DFT results

## CuAu-ordered Ga$_{0.5}$Al$_{0.5}$As (#115), uniaxially strained by -2.4% along [001]
DFT-PBEsol results
lattice constant a: 4.042 Å
lattice constant c: 5.527 Å
density: 4.533 g/cm³
mean distance to the nearest neighbour: 2.447 Å
shortest distance from As to its first shell of neighbours: 2.446 Å
longest distance from As to its first shell of neighbours: 2.451 Å

## chromium (#229)
DFT-PBEsol results
remark: doubtful
lattice constant a: 2.814 Å
density: 7.748 g/cm³
mean distance to the nearest neighbour: 2.437 Å
mean distance from Cr to its 8 nearest neighbours: 2.437 Å
experimental value: a = 2.885 Å (α, cI2, 298 K), density 7.19 g/cm³ (bcc, 293 K)